{"formula": "H2O2-mediated Ti–O bond scission in the TiO2 model cluster Ti(OH)2F-OTi(OH)3 in water without cleavage of the etchant's O–O bond", "case": "3 further explicit waters, etchant at 1 mol/L, a path on which the metal first binds the new group", "xc": "r2SCAN-D4/SMD//B3LYP-D4", "remark": "this method missed its lab check; the metal has fewer neighbors than in many solids, so may react far more easily than its film; the metal may hold too few waters; ωB97M-V's barriers on metals are below measured ones; forms with a further bridge, which can be much lower, were left out", "effective activation Gibbs energy at 25 °C (maximum rise above the lowest preceding minimum, reactants included) [kJ mol⁻¹]": 40.6, "lg(k/s⁻¹) per bond from Eyring theory at 25 °C and c(etchant) = 1 mol/L": 5.7}
{"formula": "freestanding (011)-oriented nonpolar Pbcn ZrO2 thin film with a thickness of 12 cation layers", "case": "indexed on a 5.0 × 5.6 × 5.2 Å cell, bare", "xc": "r2SCAN+rVV10", "remark": "not checked against measurements; the Pbcn crystal isn't quite a minimum; the film left that phase as it relaxed, and what it became depends on the search", "average bond length in cation layer 1 from the surface (averaged over both surfaces) [Å]": 2.038, "average bond length in cation layer 2 from the surface (averaged over both surfaces) [Å]": 2.120, "average bond length in cation layer 3 from the surface (averaged over both surfaces) [Å]": 2.127, "average bond length in cation layer 4 from the surface (averaged over both surfaces) [Å]": 2.125, "average bond length in cation layer 5 from the surface (averaged over both surfaces) [Å]": 2.129, "average bond length in cation layer 6 from the surface (averaged over both surfaces) [Å]": 2.125}
{"formula": "GaCl3(ads) on a-HfO2, OH site density 6.7 /nm²", "case": "coverage 0.84 per nm², intact", "xc": "RPBE-D3//r2SCAN+rVV10", "remark": "not checked against measurements; one small patch, and a learned potential made the glass; counts from the monomer, though the vapour can be largely dimers; a bond of the surface opens", "E_ads (negative for stable adsorption) [eV]": -1.89}
{"formula": "bare Cu(111) surface", "case": "reaction Ru(EtCp)(dmpd) → C14H19Ru* + H* (by C-H scission; Ru(EtCp)(dmpd) = (2,4-dimethylpentadienyl)(ethylcyclopentadienyl)ruthenium), 0.88 nm² cell, gas at 10 Pa", "xc": "transition-state theory on optB88-vdW//r2SCAN+rVV10", "remark": "r2SCAN+rVV10 missed its lab check on sticking probabilities; assumes that the H is carried off; crowded by its periodic images", "log10 of the net rate per site in s⁻¹ at 150 °C, ignoring competing reactions": -1.9, "log10 of the net rate per site in s⁻¹ at 250 °C, ignoring competing reactions": -1.5, "log10 of the net rate per site in s⁻¹ at 350 °C, ignoring competing reactions": -1.4, "log10 of the net rate per site in s⁻¹ at 450 °C, ignoring competing reactions": -1.2}
{"formula": "breithauptite (nickel monoantimonide)", "case": "r2SCAN structure", "xc": "r2SCAN+SOC + Boltzmann transport with a constant relaxation time", "remark": "the same calculation in r2SCAN missed its lab check on Hall coefficients for a constant mean free path; the mean Hall coefficient's sign depends on the scattering that is assumed", "initial slope dρ_H/dB of the ordinary Hall resistivity for B ∥ a at 295 K (negative if electron-like) [×10⁻¹⁰ m³/C]": 0.834, "low-field ordinary Hall coeff. (295 K, B ∥ c, n-type negative) [×10⁻¹⁰ m³/C]": -0.945, "ordinary R_H at 295 K (low-field limit, directional average, negative if electron-like) [×10⁻¹⁰ m³/C]": 0.241}
{"formula": "BHN(CH3)2(ads) → N(CH3)2(ads) + BH(ads) on W(110)", "xc": "harmonic transition-state theory on r2SCAN+rVV10//rev-vdW-DF2", "remark": "the same calculation in rev-vdW-DF2 missed its lab check on barriers", "lg(k_fwd/s⁻¹) at 200 °C": -0.2, "lg(k_fwd/s⁻¹) at 300 °C": 2.1, "lg(k_fwd/s⁻¹) at 400 °C": 3.8, "log10(k_rev/s⁻¹) at 300 °C, per site at unit coverages": 3.9}
{"formula": "isolated Be⁰–Ca⁰ atom pair", "case": "lowest electronic state found, relative to the separate atoms", "xc": "scalar-relativistic LDA", "remark": "not checked against measurements", "interatomic potential at 0.07 Å [eV]": 10269.2, "interatomic potential at 0.1 Å [eV]": 6090.4, "interatomic potential at 0.125 Å [eV]": 4296.2, "interatomic potential at 0.15 Å [eV]": 3192.7, "interatomic potential at 0.2 Å [eV]": 1941.6, "interatomic potential at 0.25 Å [eV]": 1261.5}
{"formula": "cubic titanium(III) nitride", "sg": "No. 225", "case": "vacancy-mediated migration of Li, on Ti's site, paired with a vacancy of Ti", "xc": "PBEsol on r2SCAN geometries", "remark": "not checked against measurements", "vacancy–solute binding energy, positive for attraction [eV]": -0.06}
{"formula": "organosilicate glass (SiCOH) with CH2 as a quarter of its bridges (modelled as Si32C16O48H32)", "case": "reaction Si-O + HBr → Si-Br + H-O of one molecule with one Si-O bond, at one 1.63 Å bond picked for a low transition state, with the attacked Si bonded to 3 O and 1 C, and the leaving O to 2 Si at an angle of 130° to the bond", "xc": "rev-vdW-DF2 on r2SCAN+rVV10 geometries", "remark": "barely checked against measurements; the glass is a bond-switching model; probably about 0.2 eV too low, to judge by coupled cluster on molecules; the attacked bond doesn't fully break", "energy of the activated complex relative to the free gas and the bare glass [eV]": 0.75, "activation energy E_a from the lowest-energy pre-reaction state at the bond [eV]": 1.00}
{"formula": "interstitial O in amorphous In-Ga-Zn oxide (In:Ga:Zn = 3:1:1)", "case": "at a site where it rests at charge 0 as a peroxide ion, with O bonded to In at 2.19 Å, In at 2.25 Å, and O bonded to Zn at 2.05 Å, In at 2.23 Å, Fermi level at the conduction band minimum, against ½O2", "xc": "DD-PBE0", "remark": "a learned potential made the glass; not checked against measurements, and a related check on crystals missed; one site in one model; includes a lasting rearrangement of the glass", "formation energy of the defect in the -2 charge state [eV]": -1.05}
{"formula": "alpha-quartz silicon(IV) oxide", "sg": "No. 154", "case": "B incorporated on the Si sublattice adjacent to Hf incorporated on the Si sublattice (BSi–HfSi), charge -1, atom: O with 1 B at 1.46 Å and 1 Hf at 1.89 Å, 1.5 Å from the defect", "xc": "PBEsol ΔSCF on r2SCAN geometries", "remark": "such values missed their lab check", "O 1s core-level shift relative to the perfect crystal [eV]": -2.87}
{"formula": "gaseous IrHCl2", "case": "name: dichlorohydridoiridium", "xc": "PBE0-D3(BJ)//ωB97X-D3(BJ)", "remark": "not checked against measurements", "vertical ionization potential [eV]": 9.59, "IP_ad [eV]": 9.54, "vertical electron affinity (VEA) [eV]": 2.69, "EA_ad [eV]": 2.82, "vertical detachment energy of the anion [eV]": 3.00}
{"formula": "pristine Ru(0001)", "case": "O atom (bonded to C, and to 3 Ru of the surface) of intact adsorbed acetone, coverage 0.99 per nm²", "xc": "r2SCAN ΔSCF on r2SCAN+rVV10 geometries", "O 1s binding energy (referenced to the Fermi level, calibrated to one measured line) [eV]": 531.54}
{"formula": "O vacancy with 2 added H atoms near the amorphous HfO2/amorphous InGa3Zn2O8 interface", "case": "6.3 Å into the amorphous InGa3Zn2O8 from interface 1", "xc": "DFT-r2SCAN", "remark": "one site in one model; the passivant doesn't stay bonded at the defect; the defect moves or rebonds away from this site; this method missed its lab check", "d(O-H), q = +4 [Å]": 0.982, "harmonic O–H stretching wavenumber in charge state +4 [1/cm]": 3423, "anharmonic ν̃(O–H) stretch, charge state +4 [1/cm]": 3176, "harmonic O–D stretching frequency, charge state +4 [1/cm]": 2492, "anharmonic O–D stretching-mode wavenumber (q = +4) [1/cm]": 2361}
{"formula": "0.25 ML O(fcc)/Ir(111)-(2×2)", "case": "surface Ir atom (bonded to O and 9 Ir, and to Zn of the adsorbate; 1.2 Å below the adsorbate-free surface's top heavy atom; one of 3 alike) beside reacted ZnEt2 (split into C2H5Zn (on Ir) and C2H5 (on Ir)), coverage 0.98 per nm²", "xc": "r2SCAN on r2SCAN+rVV10 geometries", "remark": "other products may be lower", "ground-state q_Bader(Ir) [e]": 0.13, "Bader charge on core-ionised Ir, counting the hole's positive charge [e]": -0.03}
{"formula": "amorphous In-Ga-Zn-O (In:Ga:Zn = 4:2:3)", "case": "O atom (bonded to 3 In at 2.03 to 2.08 Å), defect-free, quenched sample 1", "xc": "HSE06 on r2SCAN geometries", "remark": "such values missed their lab check; a learned potential made the glass", "¹⁷O C_Q [MHz]": 4.71}
{"formula": "a-InGaZnO4 with OH coverage of 6.9 nm⁻²", "case": "Zn atom (bonded to 2 O of the surface) of the adsorbed product of the step O-H* + O-ZnEt* → (O)2Zn* + C2H6 (earlier: ZnEt2 binds at O-H and loses Et as C2H6), coverage 0.86 per nm²", "xc": "HSE06 ΔSCF on r2SCAN+rVV10 geometries", "remark": "its lab check passed, but had no case like this; one small patch, and a learned potential made the glass; the surface is metastable, as it has a lower form; the product may have lower forms", "Zn 2p3/2 binding energy shift relative to the substrate peak [eV]": 1.87}
{"formula": "F⁻ production by DEA to gas-phase FeF2 with FeF as the neutral fragment", "xc": "CCSD(T)//ωB97X-D3(BJ)", "remark": "not checked against measurements; a ground state's spin is unsure", "thermodynamic energy threshold E_thr at 0 K [eV]": 2.44}
{"formula": "amorphous In-Ga-Zn-O (In:Ga:Zn = 1:2:1)", "case": "Ga atom (bonded to 4 O; 4.00 Å from the defect) at an O vacancy holding two H (charge +2; as one H on metal and a hydroxyl; the missing O was bonded to 1 Ga and 3 Zn; nearest metals Zn at 1.8 Å, Zn at 1.9 Å, Zn at 2.1 Å, Ga at 2.4 Å and In at 3.4 Å)", "xc": "LAK on r2SCAN geometries", "remark": "such values missed their lab check; a learned potential made the glass", "⁷¹Ga quadrupole coupling constant (C_Q) [MHz]": 10.7}
{"formula": "amorphous Al2O3 with 7.2 OH per nm²", "case": "bis(tert-butylimido)bis(dimethylamido)molybdenum adsorbed on a full inhibitor layer of butylphosphonic acid (bound by BuPO3H2 + OH* → PC4H10O3* + H2O; 5.4 per nm²), 1.11 nm² cell, gas at 10 Pa", "xc": "transition-state theory on HSE06-D3(BJ)//r2SCAN+rVV10", "remark": "not checked against measurements; crowded by its periodic images; one patch of a glass that a learned potential made; the reference layer relaxed to a lower form; the slab has a lower form; with estimated vibrations", "log10 θ_eq of the intact molecule at 250 °C, neglecting reactions": -9.0}
{"formula": "HfZrO4", "sg": "Pc", "case": "interstitial H next to interstitial H, an ordered alloy, in its lowest form at each charge", "xc": "DFT-HSE06", "remark": "not checked against measurements", "minimum principal component of the elastic dipole tensor, charge state -2, Fermi level at the valence band maximum (positive for expansion) [eV]": -2.9, "intermediate principal component of the defect elastic dipole in charge state -2, Fermi energy at the valence-band maximum, positive for a defect that expands the host [eV]": 9.8, "largest principal value of the elastic dipole tensor in charge state -2 with the Fermi level at the VBM (positive for lattice expansion) [eV]": 18.1}
{"formula": "β-Si3N4(0001) with 6.0 OH and 6.0 NH per nm²", "case": "reaction O-H* + MoO2Cl2 → O-MoO2Cl* + HCl at a full inhibitor layer of bis(dimethylamino)dimethylsilane (bound by SiMe2(NMe2)2 + H* → SiC4H12N* + C2H7N; 2.0 per nm²), less one molecule per cell,, 1.50 nm² cell, gas at 10 Pa", "xc": "transition-state theory on rev-vdW-DF2//r2SCAN+rVV10", "remark": "not checked against measurements; the slab has a lower form; with estimated vibrations", "log10 of the net rate per site in s⁻¹ at 250 °C, ignoring competing reactions": -2.2, "log10 of the net rate per site in s⁻¹ at 400 °C, ignoring competing reactions": -1.7, "log10 of the net rate per site in s⁻¹ at 550 °C, ignoring competing reactions": -1.4}
{"formula": "Si4O5N2-on-silicon system with (001) substrate orientation", "case": "Si atom (bonded to 2 O at 1.60 to 1.61 Å and 2 N at 1.73 to 1.86 Å; 2.2 Å from the defect's centre; 2.0 Å into the amorphous Si4O5N2 from the interface) at interstitial H (charge +1; at the interface) in a stack", "xc": "r2SCAN ΔSCF on HSE06 geometries", "remark": "atoms' shifts narrowly missed their lab check; one small model of the interface; the frozen core made Si's shifts 12% too large in test molecules", "ΔE_B(Si 2p) relative to the same atom in the defect-free system [eV]": 1.02}
{"formula": "gaseous IrCp(PH3)", "case": "name: (cyclopentadienyl)(phosphine)iridium", "xc": "binary-encounter-Bethe (BEB) theory on Hartree-Fock orbitals with an ωB97M-V threshold", "remark": "not checked against measurements; Hartree-Fock's electronic state may differ from DFT's", "rate coefficient for ionization by electron impact (Maxwell–Boltzmann distribution, k_BT_e = 2 eV) [m³/s]": 1.7e-15, "rate coefficient for ionization by electron impact (Maxwell–Boltzmann distribution, k_BT_e = 3 eV) [m³/s]": 8.8e-15, "rate coefficient for ionization by electron impact (Maxwell–Boltzmann distribution, k_BT_e = 5 eV) [m³/s]": 4.2e-14, "rate coefficient for ionization by electron impact (Maxwell–Boltzmann distribution, k_BT_e = 10 eV) [m³/s]": 1.8e-13}
{"formula": "Si(100) (2×1) reconstructed surface with every dimer atom capped by one H", "case": "reaction Si-H* + HfCl4 → Si-Cl* + HfHCl3, 1.18 nm² cell", "xc": "ωB97M-V//r2SCAN+rVV10", "remark": "not checked against measurements", "reaction energy with the products still adsorbed, referenced to the separated reactants [eV]": 0.34, "energy of the separated products relative to the separated reactants [eV]": 1.08, "product desorption energy [eV]": 0.74}
{"formula": "Si dangling bond (backed by three Si) with added H near the interface of HfO2/SiO2 on Si(001) (model 2)", "case": "0.8 Å into the Si from interface 1, the upper (001) face of Si against SiO2", "xc": "DFT-HSE06", "remark": "one site in one model; a lower structure may be missing; this method missed its lab check", "E_bind of H (isolated-atom reference, positive = stable against loss of the atom), same charge 0 with and without the atom [eV]": 3.45, "E_bind (isolated H atom reference, E_F = E_VBM(Si), > 0 if bound) [eV]": 3.40, "E_bind (isolated H atom reference, E_F = E_V + E_g/2 of Si, > 0 if bound) [eV]": 3.45, "hydrogen binding energy referenced to the free atom for a Fermi level at the silicon conduction band edge (positive when bound) [eV]": 3.13}
{"formula": "an O vacancy near the interface of Al2O3 on 4H-SiC(0001)", "case": "2.2 Å into the amorphous Al2O3 from interface 2, the C face, (000-1), of 4H-SiC against Al2O3, at a site bonded to 3 Al", "xc": "TASK", "remark": "one site in one model; includes a wider rearrangement of the stack; not converged with the cell's size; a lower structure may be missing; the same calculation in HSE06 missed its lab check", "trap energy E_T − E_V for the +2/0 transition, with E_V of 4H-SiC [eV]": 1.49}
{"formula": "O-covered Mo(110) (0.50 ML, threefold sites, 2×1)", "case": "surface O atom (bonded to 3 Mo, and to Al of the adsorbate; 0.2 Å above the adsorbate-free surface's top heavy atom; one of 2 alike) beside reacted AlCl3 (split into AlCl2 (on O) and Cl (on Mo)), coverage 0.89 per nm²", "xc": "RPBE ΔSCF on r2SCAN+rVV10 geometries", "remark": "its lab check passed, but had no case like this; other products may be lower", "O 1s binding energy (referenced to the Fermi level, calibrated to one measured line) [eV]": 530.96}
{"formula": "the gas-phase dissociative electron attachment e⁻ + Rh(NMe2) → Rh⁻ + NMe2", "xc": "PBE0-D3(BJ)//ωB97X-D3(BJ)", "remark": "not checked against measurements; an atom's spin-orbit lowering may be too small", "thermodynamic energy threshold E_thr at 0 K [eV]": 1.21}
{"formula": "monoclinic (P21/c) Hf0.5Zr0.5O2 where Al occupies 3.12% of the cation sites and F occupies 1.56% of the anion sites", "case": "stress-free, one quasi-random Zr16Hf15AlO63F cell", "xc": "DFT-HSE06", "remark": "not checked against measurements", "calculated bandgap (counting any defect levels) [eV]": 5.46}
{"formula": "bare (10-10) face of hexagonal wurtzite ZnO", "case": "reaction Zn* + 2 HCl(g) + N2H4(g) → Zn vacancy holding 2 H + ZnCl2(N2H4)(g) at a top Zn atom (originally bonded to 3 O), 1.34 nm² cell", "xc": "HSE06-D3(BJ)//r2SCAN+rVV10", "remark": "not checked against measurements", "overall ΔE per removed atom [eV]": -2.19}
{"formula": "aqueous Ge-O scission with HF2⁻ as the etching species (GeCl3-OGeH3 cluster for GeO2)", "case": "3 further explicit waters, etchant at 1 mol/L, associative path", "xc": "LC-ωPBE-D3(BJ)/SMD//B3LYP-D4", "remark": "this method missed its lab check", "G_rel of the 4th TS (Ge–O bond-breaking step, 25 °C, separated reactants as reference) [kJ mol⁻¹]": 31.3, "relative Gibbs energy of the post-reaction complex (25 °C, separated reactants as zero) [kJ mol⁻¹]": -7.1}